Calculated properties

monoclinic potassium thallium plutonium sulfide (K3TlPu2S6) (space group C2/m) by r²SCAN+rVV10 → average electron effective mass 13.00 m₀
trigonal Rb3As2Br6Cl3 (space group P-3m1) by r²SCAN+rVV10 → average electron effective mass 0.37 m₀
CsK2TcBr8 (space group P2/m) by r²SCAN+rVV10 → average electron effective mass 0.07 m₀
monoclinic cesium potassium thallium bromide (Cs2K3TlBr6) (space group C2/m) by r²SCAN+rVV10 → average electron effective mass 0.89 m₀
BaCu3V2O8(OH)2 (space group C2/m) by r²SCAN → average electron effective mass 17.00 m₀
monoclinic rubidium telluride (Rb2Te5) (space group C2/m) by r²SCAN+rVV10 → average electron effective mass 0.22 m₀
tavorite vanadium fluorophosphate by r²SCAN+U → average electron effective mass 2.60 m₀
monoclinic SrCaSnP2O8 (space group P2_1/m) by r²SCAN → average electron effective mass 1.90 m₀
monoclinic rubidium cadmium oxide (Rb2Cd2O3) (space group P2_1/c) by r²SCAN → average electron effective mass 0.23 m₀
monoclinic Gd5O10Se2Br3 (space group C2/m) by r²SCAN → average electron effective mass 6.40 m₀
trigonal strontium manganese chromium oxide (SrMnCr2O8) (space group P-3m1) by r²SCAN+U → average electron effective mass 2.90 m₀
monoclinic HgBiO2Cl (space group P2_1/m) by r²SCAN+rVV10 → average electron effective mass 1.00 m₀
CaTiN2 (space group Pna21) by r²SCAN → average electron effective mass 0.98 m₀
monoclinic CdBiS2Br (space group C2/m) by r²SCAN → average electron effective mass 0.40 m₀
cubic intermetallic Pr3Au3Bi4 (space group I-43d) by r²SCAN+rVV10 → average electron effective mass 0.20 m₀
cubic cesium protactinium uranium sulfide (Cs4PaU3S12) (space group Im-3m) by r²SCAN+rVV10 → average electron effective mass 5.00 m₀
C3H2F3N (space group P212121) by r²SCAN+rVV10 → average electron effective mass 3.10 m₀
monoclinic silver indium tungstate (AgInW2O8) (space group C2/c) by r²SCAN → average electron effective mass 1.80 m₀
monoclinic strontium magnesium neptunium oxide (Sr2MgNpO6) (space group P2_1/c) by r²SCAN → average electron effective mass 30.00 m₀
La(OH)2I (space group P21/m) by r²SCAN → average electron effective mass 2.50 m₀
Rb4Au2IBr (space group P2/m) by r²SCAN+rVV10 → average electron effective mass 0.56 m₀
monoclinic barium bismuth antimonide (Ba6Bi3Sb) (space group P2_1/c) by r²SCAN+rVV10 → average electron effective mass 0.21 m₀
trigonal Bi2Pb2Te4S (space group P-3m1) by r²SCAN+rVV10 → average electron effective mass 0.18 m₀
tetragonal strontium bismuth tantalum oxide (Sr2BiTaO6) (space group P4mm) by r²SCAN → average electron effective mass 1.20 m₀